Calculated properties

K2TaBiO6 (P4/mmm) by MACE-MPA-0 (machine-learned potential) -> lowest optical phonon at the zone centre (negative if imaginary) -154.1 cm⁻¹
tetragonal ScGaAl$_{2}$P$_{4}$ (P4/mmm, No. 123) by hybrid DFT (HSE06) -> theoretical band gap 0.00 eV